Simulation summary

When a freestanding (110)-oriented rutile TiO₂ (P42/mnm) film 4 cation layers thick (no adsorbates) is calculated with PBEsol on r2SCAN+rVV10 geometries (remark: not checked against measurements; these methods wrongly put other TiO2 phases below rutile), the relative energy with respect to the bulk rutile phase (P42/mnm) is 156.2 meV per cation.